| Compound | Case | Method | Remark | Vibrational frequency of Cl in the fixed host (lowest of three modes) [cm⁻¹] | Vibrational frequency of Cl in the fixed host (middle of three modes) [cm⁻¹] | Vibrational frequency of Cl in the fixed host (highest of three modes) [cm⁻¹] |
|---|---|---|---|---|---|---|
| Cl adsorbed on Si-terminated PtSi(011) | axis convention b < a < c, θ(Cl) = 1.3 nm⁻², most favourable site | rev-vdW-DF2 | - | 67 | 87 | 334 |
| single Cl atom inserted into amorphous TiN | in one cell, at the highest saddle of the easiest endless path, with nearby atoms Ti 2.23, Ti 2.39, Ti 2.46, Ti 2.54, N 2.55, Ti 2.66, Ti 2.76 Å away | r2SCAN meta-GGA | a learned potential made the glass; no mode is imaginary here, as the unstable one also moves the host | 196 | 355 | 420 |